{"formula": "Zr-substitutional Cu in freestanding ML 1T-ZrS₂", "xc": "HSE06", "remark": "the defect holds the carrier little better than the perfect sheet does; a charge is only barely stable; such values missed their lab check", "transition level above valence band (+2/+1) [eV]": 0.09, "transition level below conduction band (+2/+1) [eV]": 1.97, "transition level relative to the vacuum level (+2/+1) [eV]": -7.02}
{"formula": "zinc-blende GaAs", "case": "B_{As}, minimum-energy configuration at every charge state", "xc": "DD-r²SCAN", "transition level above valence band (0/-2) [eV]": 0.15, "pressure coefficient of the transition level's height above the valence band (0/-2) [meV/GPa]": 2, "pressure coefficient of the transition level's depth below the conduction band (0/-2) [meV/GPa]": 111}
{"formula": "O2 Zr1", "sg": "P4₂/nmc", "case": "Crᵢ", "xc": "DD-RSH-CAM", "remark": "a lower state may be missing; less sure for a partly filled d or f shell; an unsure finite-size correction; this method missed its lab check", "transition level above valence band (+5/+4) [eV]": 1.64, "transition level below conduction band (+5/+4) [eV]": 5.03}
{"formula": "alpha-Si3N4", "sg": "P31c", "case": "Ba on Si's site, on the 6c site with 4 N neighbours at a mean 1.74 Å", "xc": "HSE06", "remark": "the host's gap may be too narrow", "transition level above valence band (0/-2) [eV]": 2.79, "transition level below conduction band (0/-2) [eV]": 3.34}
{"formula": "wurtzite AlN", "case": "Ptᵢ", "xc": "G0W0 from r²SCAN + r²SCAN relaxation energies", "remark": "a lower state may be missing; spin-orbit coupling matters here, and is left out; less sure for a partly filled d or f shell; the host's gap may be too narrow; not converged with the cell's size; not checked against measurements", "transition level above valence band (+1/0) [eV]": 2.04}
{"formula": "N on O's site in amorphous Ga2O3", "case": "at an O site originally bonded to Ga at 1.86 Å, Ga at 1.89 Å, Ga at 1.96 Å", "xc": "HSE06", "remark": "a learned potential made the glass; not checked against measurements, and a related check on crystals missed; one site in one model", "transition level above valence band (+1/-1) [eV]": 1.79}
{"formula": "InGaZnO4", "sg": "P2/m", "case": "Hf on In's site next to a vacancy of Ga, with its cations ordered, in its lowest form at each charge", "xc": "HSEsol", "remark": "not checked against measurements", "transition level above valence band (-1/-2) [eV]": 1.33, "pressure coefficient of the transition level's height above the valence band (-1/-2) [meV/GPa]": -4, "pressure coefficient of the transition level's depth below the conduction band (-1/-2) [meV/GPa]": 27}
{"formula": "cubic Y₂O₃", "case": "S_{O}", "xc": "DD-RSH-CAM", "remark": "an unsure finite-size correction; the host's gap may be too wide", "transition level above valence band (+6/+2) [eV]": 2.18, "transition level below conduction band (+6/+2) [eV]": 4.90}
{"formula": "alpha-CaF₂", "case": "P_{F}", "xc": "r²SCAN with HSE06 band edges", "remark": "the host's gap may be too narrow", "transition level above valence band (+2/+1) [eV]": 4.32, "transition level below conduction band (+2/+1) [eV]": 5.13, "transition level above valence band (+1/0) [eV]": 5.28, "transition level below conduction band (+1/0) [eV]": 4.16, "transition level above valence band (0/-1) [eV]": 5.83, "transition level below conduction band (0/-1) [eV]": 3.62}
{"formula": "atomic chlorine adsorbed on a freestanding buckled honeycomb monolayer of antimony", "xc": "HSE06", "remark": "such values missed their lab check", "transition level above valence band (+1/0) [eV]": 0.37, "transition level below conduction band (+1/0) [eV]": 1.43, "transition level relative to the vacuum level (+1/0) [eV]": -4.87, "transition level above valence band (0/-1) [eV]": 0.75, "transition level below conduction band (0/-1) [eV]": 1.05, "transition level relative to the vacuum level (0/-1) [eV]": -4.49}
{"formula": "rutile TiO₂", "sg": "P4₂/mnm", "case": "Bᵢ", "xc": "r²SCAN with HSE06 band edges + a polaron self-interaction correction", "remark": "a lower state may be missing; the host's gap is unsure", "transition level above valence band (+3/+2) [eV]": 3.23, "transition level below conduction band (+3/+2) [eV]": 0.15}
{"formula": "YAG (Y3Al5O12)", "sg": "Ia-3d", "case": "Ga on Y's site", "xc": "HSE06", "remark": "the host's gap may be too narrow", "transition level above valence band (+1/0) [eV]": 0.81, "transition level below conduction band (+1/0) [eV]": 5.48, "transition level above valence band (0/-2) [eV]": 4.99, "transition level below conduction band (0/-2) [eV]": 1.30}
{"formula": "bixbyite In2O3", "sg": "Ia-3", "case": "interstitial Al", "xc": "DD-RSH-CAM + a hydrogenic model with r²SCAN's band mass", "remark": "a lower state may be missing; the host's gap may be too wide; this method missed its lab check", "transition level above valence band (+3/+2) [eV]": 3.45, "transition level below conduction band (+3/+2) [eV]": 0.23, "transition level above valence band (+2/+1) [eV]": 3.58, "transition level below conduction band (+2/+1) [eV]": 0.10, "transition level above valence band (+1/0) [eV]": 3.65, "transition level below conduction band (+1/0) [eV]": 0.03}
{"formula": "diamond (C)", "case": "Co_{C}, minimum-energy configuration at every charge state", "xc": "DD-r²SCAN", "transition level above valence band (0/-1) [eV]": 3.42, "pressure coefficient of the transition level's height above the valence band (0/-1) [meV/GPa]": 6, "pressure coefficient of the transition level's depth below the conduction band (0/-1) [meV/GPa]": 0}
{"formula": "copper interstitial in amorphous Ta₃N₅", "case": "cell average, taking the minimum-energy configuration from each cell", "xc": "r²SCAN+rVV10 on r²SCAN geometries", "remark": "not checked against measurements; a learned potential made the glass", "transition level above valence band (+2/+1) [eV]": 0.46}
{"formula": "Se adatom on freestanding monolayer 1T-SnSe₂", "xc": "dielectric-dependent range-separated hybrid r²SCAN", "remark": "such values missed their lab check", "transition level above valence band (+2/0) [eV]": 0.79, "transition level below conduction band (+2/0) [eV]": 1.57, "transition level relative to the vacuum level (+2/0) [eV]": -6.26}
{"formula": "alpha-TeO2", "sg": "P41212", "case": "Sn on Te's site", "xc": "G0W0 from r²SCAN + r²SCAN relaxation energies", "remark": "a charge may not be stable; the host's gap may be too narrow; not converged with the cell's size; not checked against measurements", "transition level above valence band (0/-1) [eV]": 2.56, "transition level above valence band (-1/-2) [eV]": 2.41}
{"formula": "Sn-substitutional In in freestanding ML 1T-SnS₂", "xc": "r²SCAN+rVV10", "remark": "such values missed their lab check", "transition level above valence band (+1/-1) [eV]": 0.50, "transition level below conduction band (+1/-1) [eV]": 1.45, "transition level relative to the vacuum level (+1/-1) [eV]": -6.61}
{"formula": "adatom of Ti on free-standing puckered monolayer GeS", "xc": "rev-vdW-DF2", "remark": "the same atoms are lower as another defect; such values missed their lab check", "transition level above valence band (+1/0) [eV]": 0.67, "transition level below conduction band (+1/0) [eV]": 0.99, "transition level relative to the vacuum level (+1/0) [eV]": -4.49, "transition level above valence band (0/-1) [eV]": 1.83, "transition level below conduction band (0/-1) [eV]": -0.17, "transition level relative to the vacuum level (0/-1) [eV]": -3.33}
{"formula": "Si2CN4", "sg": "Aea2", "case": "Ga on Si's site", "xc": "HSE06", "remark": "the host's gap may be too narrow; not checked against measurements", "transition level above valence band (0/-1) [eV]": 0.62, "transition level below conduction band (0/-1) [eV]": 5.19}
{"formula": "C on S's site in free-standing monolayer 1T-HfS2", "xc": "r²SCAN+rVV10", "remark": "such values missed their lab check", "transition level above valence band (+2/+1) [eV]": -0.04, "transition level below conduction band (+2/+1) [eV]": 1.66, "transition level relative to the vacuum level (+2/+1) [eV]": -6.74}
{"formula": "B1 MgO", "case": "Tc_{Mg}, minimum-energy configuration at every charge state", "xc": "HSE06", "remark": "not checked against measurements", "transition level above valence band (+2/+1) [eV]": 2.93, "pressure coefficient of the transition level's height above the valence band (+2/+1) [meV/GPa]": -14, "pressure coefficient of the transition level's depth below the conduction band (+2/+1) [meV/GPa]": 79}
{"formula": "Zr_W+V_S defect complex in free-standing 2H-WS₂ single layer", "xc": "HSE06", "remark": "such values missed their lab check", "transition level above valence band (0/-1) [eV]": 0.86, "transition level below conduction band (0/-1) [eV]": 1.51, "transition level relative to the vacuum level (0/-1) [eV]": -5.26, "transition level above valence band (-1/-2) [eV]": 1.81, "transition level below conduction band (-1/-2) [eV]": 0.55, "transition level relative to the vacuum level (-1/-2) [eV]": -4.30}
{"formula": "Mo-substitutional Sc in freestanding ML 2H-MoSe₂", "xc": "r²SCAN+rVV10 + spin-orbit coupling", "remark": "such values missed their lab check", "transition level above valence band (+1/0) [eV]": -0.27, "transition level below conduction band (+1/0) [eV]": 1.74, "transition level relative to the vacuum level (+1/0) [eV]": -5.75}